Calculated properties

Compound  Case  Method  Remark  Result
bilayer of WSiGeN4 (N-Ge-N-W-N-Si-N from the bottom) on WSi2N4 with its upper layer shifted 1/6 of the cell's long diagonal from AbBcBbA AbBcBbA stacking  sites lettered from the bottom, anions in capitals, strained to a common lattice, AbBcBbA BcCaCcB is at 1/3  r²SCAN+rVV10  not checked against measurements  energy vs. the AbBcBbA BcCaCcB stacking 43.03 meV per unit cell; d_int (distance between the layers' facing atomic planes) 3.193 Å; out-of-plane potential difference (top minus bottom, in vacuum) 570.3 mV
parallel bilayer of MoSi2N4 in AbBcBbA AbBcBbA stacking  biaxial strain of +2%, stacking sequence read from the bottom up, capital letters denote anions  rev-vdW-DF2  not checked against measurements  energy vs. the AbBcBbA BcCaCcB stacking 64.13 meV per unit cell; d_int (distance between the layers' facing atomic planes) 3.517 Å